fluorine at the coincidence-lattice interface between the (111) face of Rh and the (0001) face of Ti, 1.00 nm² of interface per solute atom, supercell with 16:13 surface cells, rotation angle 13.9°, in-plane strains in Ti of 1.6% and 1.6% | RPBE (remark: the same calculation in r2SCAN missed its lab check; an idealized interface, with no sites tried inside the Ti; a lower structure may exist; the conductor would break within itself first) | Rice-Wang ΔW_sep per solute, solute retained on the cleaved Ti surface (< 0 embrittling) -2.36 eV
the reaction HCOOH* → CHOH* + O* on Mo(110) precovered with 6.2 O per nm², 1.12 nm² cell | harmonic transition-state theory on r2SCAN+rVV10//rev-vdW-DF2 (remark: the same calculation in rev-vdW-DF2 missed its lab check on clean surfaces' barriers; the barrier may be too high, as the path starts above the reactants' lowest state; any barrier to entering the layer is left out) | base-10 logarithm of the reaction probability per incident gas molecule at 300 °C, if not blocked by the layer 0.0
B substituting for Si at the (011) twin boundary in MnP-type NiSi, one solute atom per 0.66 nm² | r²SCAN (remark: not checked against measurements) | minimum segregation energy over all sites, relative to a substitutional site in bulk NiSi (negative if bound) -0.19 eV
the gas-phase reaction CH3CH2OH + cyclo[OSiH2OSiH2] → CH3CH2OSiH2OSiH2OH, second reactant: a molecular model of a siloxane ring of two Si; surface modeled: silica | ωB97M-V//ωB97X-D3(BJ) | Eckart tunneling correction factor for the highest transition state at 100 °C 1.1 | Eckart tunneling correction factor for the highest transition state at 200 °C 1.1 | Eckart tunneling correction factor for the highest transition state at 300 °C 1.1 | Eckart tunneling correction factor for the highest transition state at 400 °C 1
[1-100] symmetric tilt grain boundary with boundary plane (22-43) in hcp Ru | LAK + Landauer transport (remark: the same calculation in r2SCAN missed its lab check) | area-normalized resistance 0.584 fΩ m² | ⟨R⟩, average electron reflection probability 48.9 % | Landauer–Büttiker conductance per unit area 0.8363 ×10¹⁵ S/m²
non-crystalline In–Ga–Zn oxide with [In]:[Ga]:[Zn] = 10:1:1, O atom (bonded to 2 In and 1 Ga at 1.92 to 2.13 Å), sample 2, generated by quenching, no defect introduced | r²SCAN (remark: such values missed their lab check; a learned potential made the glass) | C_Q(¹⁷O) 4.91 MHz | electric field gradient asymmetry parameter 0.43
gas-phase ion-pair formation e⁻ + InBr3(PMe3) → InBr2(PMe3)⁺ + Br⁻ + e⁻ | PBE0-D3(BJ)//ωB97X-D3(BJ) (remark: not checked against measurements) | thermochemical threshold at 0 K 6.41 eV
monoclinic HfO2 (P21/c), Na on Hf's site, net spin 0 μB at charge -1 and 1 μB at charge -2 | HSE06 + one-dimensional multiphonon theory (remark: one charge is never the lowest (negative U); the carrier changes its orbital on the way; one vibration describes it poorly; from an extrapolated curve; such values missed their lab check badly, and real capture can be far faster) | direct MPE electron capture cross section at 300 K (initial charge -1) 3.2e-17 cm² | direct MPE electron capture cross section at 150 K (initial charge -1) 5.9e-18 cm² | direct MPE electron capture cross section at 450 K (initial charge -1) 7.8e-17 cm² | nonradiative electron capture coefficient at 300 K, direct multiphonon emission, for a center initially in charge state -1 3e-10 cm³/s | apparent activation energy for thermally activated electron capture, from σ_n(T) near 300 K, capture at charge -1 0.06 eV
an isolated pair of neutral Li and Br atoms, lowest electronic state found, relative to the separate atoms | scalar-relativistic LDA (remark: not checked against measurements) | interaction energy ΔE_int at 1.4 Å 1.794 eV | interaction energy ΔE_int at 1.5 Å -0.597 eV | interaction energy ΔE_int at 1.6 Å -2.228 eV | interaction energy ΔE_int at 1.8 Å -4.008 eV
freestanding Hf0.5Zr0.5O2 membrane with (101) faces and 8 cation layers, derived from the polar oIII polymorph (Pca2_1), [001] polar axis, Hf and Zr on alternating atomic planes, H2O adsorbed on both surfaces at 4 per 37 Å² each | r2SCAN+rVV10 (remark: not checked against measurements; it may have no barrier to the lower form; only metastable) | avg. O bond length (O CN = 3, negative polar face) 2.10 angstrom | mean atoms-in-molecules (AIM) charge per O atom bonded to 3 cations at the negative (P−) polar face -1.31 e | mean bond distance of OH with 1 neighboring cation at the surface with negative polarization charge 2.08 angstrom | average net Bader charge of 1-fold cation-coordinated OH at the negative polar surface -0.67 e | mean metal–OH distance for OH bonded to 2 metal atoms at the negative polar face 2.15 angstrom | average net Bader charge of 2-fold cation-coordinated OH at the negative polar surface -0.69 e
RuAl (#221), freestanding 1.12-nm-thick (111)-oriented thin film, 13-atomic-layer slab, Al termination on both surfaces, ordered H overlayer adsorbed on the upper one at a coverage of 6.5 atoms/nm², 300 K, current ∥ [1-21] | RPBE on rescaled r2SCAN geometries (remark: not checked against measurements) | width-normalized ballistic conductance 11.5 G₀/nm | ballistic Landauer conductance per cross-sectional area G/A 0.784 ×10¹⁵ S/m² | ballistic conductance per area normalized to the bulk value 0.589 | CRTA conductivity divided by the bulk value at identical τ 0.313 | ballistic conductance normalised by that of the bare film for the same transport direction 1.09
PtSi (#62), migration of a lattice Si atom into a neighboring V_Si site, 3.61 Å hop along (0, -1, 0) in fractional coordinates | PBEsol (remark: not checked against measurements; the crystal distorts easily, so it may depend on the cell) | migration energy E_m 1.39 eV
reaction Ti(N(CH3)2)Cp(NH)* → Ti(HN(CH3)2)CpN* on N/Ti-terminated TiN(100) | harmonic transition-state theory on rev-vdW-DF2 (remark: this method missed its lab check on barriers; further bonds break past the saddle) | base-10 logarithm of the forward reaction rate constant in s⁻¹ at 200 °C -10.9 | base-10 logarithm of the forward reaction rate constant in s⁻¹ at 300 °C -6.6 | base-10 logarithm of the forward reaction rate constant in s⁻¹ at 400 °C -3.7 | log₁₀ of the backward rate constant k_b (s⁻¹) at 300 °C 7.1
gas-phase silylation WH2Cp2 + Si2H6 → WH(SiH3)Cp2 + SiH4 | transition-state theory with Eckart tunneling on ωB97M-V//ωB97X-D3(BJ) (remark: not checked against measurements; a lower saddle may exist) | log10 rate constant (cm3 molecule-1 s-1, 100 °C, high-P limit) -40.6 | log10 rate constant (cm3 molecule-1 s-1, 200 °C, high-P limit) -35.0 | log10 rate constant (cm3 molecule-1 s-1, 300 °C, high-P limit) -31.4 | log10 rate constant (cm3 molecule-1 s-1, 400 °C, high-P limit) -28.8
product complex of the gas-phase reaction Hf(CH3O)(MeCp)2(CH3) + HOSiH2OSiH2OH → Hf(OSiH2OSiH2OH)(CH3O)(MeCp)(CH3) + MeCpH, singlet; second reactant: a molecular model of a pair of neighbouring silanols; surface modeled: silica; MeCpH: 1-methylcyclopentadiene | ωB97X-D3(BJ) | r(H–C) for the bond made in the reaction 1.10 angstrom | hydrogen-carbon bond order from Mayer analysis for the bond that the reaction forms 0.90
H2S adsorbed on bare rutile-phase TiO2(110), intact molecule, surface coverage 0.87 nm^-2 | RPBE-D3//r2SCAN+rVV10 (remark: not checked against measurements; depends on the slab's thickness) | electronic adsorption energy ΔE_ads, exothermic negative -0.68 eV
P at the coincidence interface of Ir(111) with cubic (3C) SiC(111) terminated by Si, areal solute density 1/0.77 nm⁻², commensurate 4:3 surface cells, θ = 30°, ε(SiC) = 1.9%, 1.9% | r²SCAN (remark: this method missed its lab check; an idealized interface, with no sites tried inside the SiC; the conductor would break within itself first) | Rice-Wang ΔW_sep per solute, solute retained on the cleaved Ir surface (< 0 embrittling) -2.13 eV | W_sep(segregated) − W_sep(clean), solute on the Ir free surface -0.44 J/m2
Os (P63/mmc), free-standing 0.43 nm thick (0001) film, 2 atomic layers | r²SCAN | electronic density of states at the Fermi energy, N(E_F) 1.04 states/(eV atom)
a-In-Ga-Zn-O (In:Ga:Zn = 1:2:1) containing an O_i defect, settles as a peroxide anion when the defect charge is 0, O coordination 1.97 Å (Ga) and 2.06 Å (Zn), partner O coordination 2.15 and 2.16 Å (both In) | r²SCAN (remark: a learned potential made the glass; not checked against measurements, and a related check on crystals missed; the RPA puts such levels lower in energy; one site in one model) | transition level (0/2-) below E_c 0.65 eV
wurtzite AlN (#186), magnesium–vacancy complex (Mg_Al–V_Al), lowest-energy configuration for each charge state | r²SCAN (remark: the spin is unsure; the pair may not be bound; its two charges lie on unlike sites or axes; not checked against measurements) | double acceptor level (-/2-) above E_v 1.83 eV | dε(-1/-2)/dP, referenced to the VBM 4 meV/GPa | d(E_C − E_T)/dp, -1/-2 level 38 meV/GPa
non-crystalline In–Ga–Zn oxide with [In]:[Ga]:[Zn] = 4:2:3, O atom (bonded to 2 In and 2 Zn; 3.08 Å from the defect) at an O vacancy (charge +2; the missing O was bonded to 1 In, 1 Ga and 1 Zn; nearest metals Zn at 2.1 Å, Ga at 2.4 Å, In at 2.5 Å, In at 3.0 Å and Zn at 3.0 Å) | r²SCAN (remark: such values missed their lab check; a learned potential made the glass; the sign means little, as η is near 1) | C_Q(¹⁷O) -2.92 MHz | electric field gradient asymmetry parameter 0.97
amorphous InGaZnO4, In atom (bonded to 6 O; 2.81 Å from the defect) at interstitial H (charge -1; as H on metal; nearest metals Ga at 1.6 Å, In at 2.5 Å, In at 2.8 Å, In at 3.1 Å and Ga at 3.2 Å) | r²SCAN (remark: not checked against measurements; a learned potential made the glass; usually not the lowest form at this charge; without the cell's charged background, about 0.2 eV higher per unit of positive charge; with the core hole its sign may differ) | initial-state In 1s core-level binding energy shift relative to the In average in the defect-free film -0.64 eV | initial-state indium 1s core-electron binding energy minus that of the same atom without the defect 0.01 eV
gaseous bis(acetylacetonato)zinc (Zn(acac)2), Zn atom (bonded to 4 O), isolated molecule | r2SCAN ΔSCF on r2SCAN+rVV10 geometries (remark: its lab check passed, but lacked some of these elements; its calibration, in a metal, may not carry over) | Zn 2p3/2 BE (vs. E_vac, one-point calibration to experiment) 1027.03 eV
Cl/Si0.5Ge0.5(100)-(2×1) (two Cl per dimer, one on each atom), PCl3 adsorbed, 1.22 nm² supercell, gas pressure 10 Pa | transition-state theory on optB88-vdW//r2SCAN+rVV10 (remark: not checked against measurements; one random arrangement of the alloy) | log10(equilibrium coverage) of the molecularly adsorbed species at 250 °C, as a fraction of sites and with reactions neglected -8.8